## cubic titanium tin oxide TiSn6O8 in F-43m
DFT (r2SCAN) results
⟨γ⟩_Wulff: 0.33 J/m2
Wulff area fraction of the main facet family: 100 %
ECS flatness: 1
elongation ratio of the Wulff shape: 1
sphericity of the Wulff shape: 0.90
E_f of a 5 nm nanoparticle: -1.662 eV atom⁻¹

## monoclinic cesium vanadium antimonide CsV2Sb2 in C2/m
r2SCAN+rVV10 results
⟨γ⟩_Wulff: 0.23 J/m2
Wulff area fraction of the main facet family: 70 %
ECS flatness: 3.88
elongation ratio of the Wulff shape: 1.31
sphericity of the Wulff shape: 0.62
E_f of a 5 nm nanoparticle: -0.255 eV atom⁻¹

## CsSc3O5 in Pmmm
DFT (r2SCAN) results
⟨γ⟩_Wulff: 0.42 J/m2
Wulff area fraction of the main facet family: 69 %
ECS flatness: 4.32
elongation ratio of the Wulff shape: 1.54
sphericity of the Wulff shape: 0.60
E_f of a 5 nm nanoparticle: -3.326 eV atom⁻¹

## hexagonal Na2Li9Ti19WB48 in P6/mmm
DFT (r2SCAN) results
⟨γ⟩_Wulff: 0.62 J/m2
Wulff area fraction of the main facet family: 85 %
ECS flatness: 11.28
elongation ratio of the Wulff shape: 1